According to HSE06, the point defect Fe(Ga) in cubic AsGa (neutral defect with 5 unpaired electrons) (remark: its small supercell probably lowers the symmetry) has a distance from Fe to As (the 4 nearest As) of 2.45 Å and a stretching force constant between Fe and As (the 4 nearest As) of 5.6 eV/Å². According to PBEsol, the point defect Fe(Al) in zinc-blende AlAs (space group F-43m, no. 216) (neutral defect with 5 unpaired electrons) has a distance from Fe to As (the 4 nearest As) of 2.40 Å and a stretching force constant between Fe and As (the 4 nearest As) of 5.5 eV/Å².